DFT results

| formula | symmetry | system | method | remark | specific surface energy [J/m²] |
|---|---|---|---|---|---|
| beta-SnF2 (001) surface | P2_12_12_1 | 8.2 Å thick film | DFT-PBEsol | doubtful: the cells may differ in a second way, such as a distortion that only some of them made, so their differences needn't come from the stated change | 0.11 |